First-principles data

HSE gives C-on-O substitutional defect near the amorphous SiO2/amorphous InGaZnO4 heterointerface (1.2 Å into the amorphous SiO2 from interface 1) (remark: one site in one model; one charge is only metastable; a nearby site is lower; a lower state of another sort isn't counted; includes a wider rearrangement of the stack; an unsure charge correction; this method missed its lab check) a defect level (+4/+3) above E_V of a-InGaZnO4 of 4.00 eV.